DFT results

## bare W(110) vs. methylated a-SiO2 as a SiOCH model (2.8 nm⁻² Si-CH3, 1.4 nm⁻² OH), initial uptake of tetrakis(dimethylamido)hafnium after the inhibitor (dimethylamino)trimethylsilane (100 Pa; a full layer wherever it stays), precursor at 10 Pa
transition-state theory on r2SCAN+rVV10 (no better than guessing on published processes) results
remark: this method missed its lab check on sticking probabilities; first steps on ideal surfaces, not a film's selectivity; one patch of a glass that a learned potential made; the slab may have a lower form; this approach missed its lab check on selectivity; uptake on SiOCH is rough; uptake on W(110) may be too high
log10 of the relative uptake rate on W(110) versus SiOCH at 150 °C: -3.9
log10 of the relative uptake rate on W(110) versus SiOCH at 250 °C: -3.4
log10 of the relative uptake rate on W(110) versus SiOCH at 350 °C: -3.1